Simulation summary

optB88-vdW run on Cu2In [Cmcm, no. 63] (remark: doubtful) finished: energy relative to the Fd-3m structure = 50.33 meV/atom